DFT results

| crystal | symmetry | theory | remark | total magnetic moment per atom [μ_B/atom] |
|---|---|---|---|---|
| Li2ZrIn | Fm-3m | DFT-r2SCAN | - | 0.00 |
| KHgF3 | Pm-3m | DFT-r2SCAN | - | 0.00 |
| rhombohedral Be₇GeN₆ | R3̄m, #166 | DFT-r2SCAN | - | 0.00 |
| rhombohedral Sn₂PS | R3̄m, #166 | DFT-r2SCAN | - | 0.00 |
| Mg3ScO3N | P4/mmm | DFT-HSE06 | - | 0.00 |
| hexagonal Na₃Tl₅Sb | P6₃/mcm, #193 | DFT-r2SCAN | - | 0.00 |
| orthorhombic Sc₄B₃C | Cmcm, #63 | DFT-r2SCAN | the magnetic order is undecided | 0.06 |
| trigonal tin ditelluride (SnTe₂) | P3̄m1, #164 | DFT-PBEsol | - | 0.00 |